Computed values

formula & symmetry & functional & result \\
\hline
monoclinic Cu$_{2}$MgSiSe$_{2}$S$_{2}$ & C2, monoclinic & r2SCANh & high-frequency dielectric constant 6.04; lowest optical phonon frequency ω$_{opt}$(Γ) 65 1/cm; max. Gamma-point phonon frequency (incl. LO/TO splitting) 506 1/cm \\
orthorhombic Ba$_{2}$La$_{4}$CuPtO$_{10}$ & Cmmm, orthorhombic & HSE06, on the structure from r2SCAN+U & high-frequency dielectric constant 4.65 \\
rhombohedral ZnAl$_{10}$O$_{16}$ & R3m, rhombohedral & DFT-r2SCAN & high-frequency dielectric constant 3.04; lowest optical phonon frequency ω$_{opt}$(Γ) 138 1/cm; max. Gamma-point phonon frequency (incl. LO/TO splitting) 927 1/cm \\
monoclinic Hf$_{3}$TiSn$_{4}$O$_{12}$ & Pm, monoclinic & r2SCANh & high-frequency dielectric constant 5.26; lowest optical phonon frequency ω$_{opt}$(Γ) 56 1/cm; max. Gamma-point phonon frequency (incl. LO/TO splitting) 780 1/cm \\